DFT results

At the RPBE + dilute-defect thermodynamics level, Al3V [I4/mmm] (0.2 at.% excess V, D022 structure) (remark: the same calculation in r2SCAN missed its lab check on diffusion in compounds; a lower path may exist) shows an effective activation energy at 300 °C of diffusion by the V interstitial, formation plus migration (in the basal plane) of 4.78 eV.